{"formula": "gas-phase ligand exchange Ir(acac)3 + BH3 → IrH(acac)2 + BH2OC(CH3)(CHC(CH3)(O))", "case": "acac: acetylacetonate", "xc": "ωB97M-V//ωB97X-D3(BJ)", "remark": "not checked against measurements", "ΔH_TS (298 K, singlet, step 1 of 2, vs. separated reactants) [kJ mol⁻¹]": 17.7}